DFT results

| Crystal | Theory | Zero-field splitting parameter D [MHz] | Isotropic part of the ¹³C hyperfine tensor at C1 [MHz] | Dipolar part b of the ¹³C hyperfine tensor at C1 [MHz] |
|---|---|---|---|---|
| NV defect (q = −1) in 3C-SiC with one Sn atom in a back position and strain components of +2%, −1% and −2% | PBE (216 sites) | 902.1 | 71.6 | 22.5 |